PBE+D3(BJ) run on W₄Se₅Te₃ in Cm, ε_biax = +2.4% in the (100) plane, all other strains zero finished: CBM effective mass = 0.63 m0
WC run on cubic CsSnBr3 in Pm-3m, +2% uniaxial strain along [110] finished: CBM effective mass = 0.13 m0
PBEsol run on lanthanum yttrium scandium oxide (LaYSc₂O₆) in P-3m1, under +1.8% shear between [11-20] and [0001] finished: CBM effective mass = 0.94 m0
PBEsol run on yttrium scandium indium nitride (Y₂ScInN₄) in R3m, under +1.5% shear between [1-100] and [0001] (remark: doubtful) finished: CBM effective mass = 0.37 m0